First-principles data

r2SCAN+D3(BJ) gives IS$_{17}$Se$_{36}$ (C2) a largest atomic spin magnetic moment of 0.187 μ_B.